Simulation summary

crystal & space group & method & shear modulus of elasticity [GPa] & modulus of elasticity in tension [GPa] \\
\hline
ordered NiIn$_{0.2}$Al$_{0.8}$ & P4/mmm & DFT (r2SCAN) & 70 & 184 \\
IrV$_{4}$C$_{2}$ & Cmcm & DFT (r2SCAN) & 112 & 296 \\
Nb$_{6}$Si$_{5}$ & Ibam & DFT (r2SCAN) & 116 & 290 \\
Pt$_{8}$Ge & I4/mmm & DFT (r2SCAN) & 48 & 135 \\
Ta$_{5}$C$_{4}$ & C2/m & DFT (r2SCAN) & 176 & 439 \\
Sn$_{3}$RhSr$_{3}$ & C2/m & r2SCAN+rVV10 & 23 & 59 \\
Ag$_{3}$Pd$_{2}$Li & Cmmm & DFT (r2SCAN) & 35 & 95 \\
Al$_{2}$C & P6$_{3}$/mmc & DFT (r2SCAN) & 102 & 243 \\
Pd$_{4}$Sc$_{3}$Y$_{2}$Si$_{6}$ & Immm & DFT (r2SCAN) & 67 & 169 \\
LuMoO4 & C2/c & r2SCAN+U & 80 & 208 \\
InPd$_{6}$Mg & I4mm & DFT (r2SCAN) & 46 & 124 \\
IrUGe$_{2}$ & Immm & DFT (r2SCAN) & 59 & 154 \\
Cr$_{11}$WSi$_{24}$ & F222 & DFT (r2SCAN) & 174 & 412 \\
Ga$_{2}$Mn$_{6}$C & Fm$\bar{3}$m & DFT (r2SCAN) & 66 & 164 \\
Mg$_{4}$OF$_{6}$ & P4$_{2}$/nmc & DFT (r2SCAN) & 60 & 153 \\
SnGeTe2 & Pm & DFT (r2SCAN) & 20 & 48 \\
Al8BiAs7 & F-43m & r2SCAN+rVV10 & 41 & 104 \\
CuCsO & I4/mmm & r2SCAN+rVV10 & 10 & 28 \\
HoKSe$_{2}$ & R$\bar{3}$m & r2SCAN+rVV10 & 28 & 70 \\
PdCuRbSe$_{5}$ & P2$_{1}$/m & DFT (r2SCAN) & 14 & 35 \\
MnAlGe & Imm2 & DFT (r2SCAN) & 67 & 159 \\
lorándite TlAsS$_{2}$ & - & r2SCAN+rVV10 & 10 & 27 \\
Os$_{2}$Zr$_{3}$Mg & P4/mmm & r2SCAN+rVV10 & 80 & 201 \\
MgB$_{2}$C$_{2}$ & Pnnm & DFT (r2SCAN) & 127 & 296 \\